Calculated properties

At the BEEF-vdW level, W3Ir (Pm-3n) shows a polycrystalline Poisson's ratio ν (Hill average) of 0.311, an aggregate compressional wave velocity VP of 5.010 km/s, a transverse elastic wave velocity in the polycrystal of 2.625 km/s and a θD^el of 347.8 K.

At the HSE06 level, YPt4In (F-43m) shows a polycrystalline Poisson's ratio ν (Hill average) of 0.344, an aggregate compressional wave velocity VP of 4.169 km/s, a transverse elastic wave velocity in the polycrystal of 2.033 km/s and a θD^el of 259.0 K.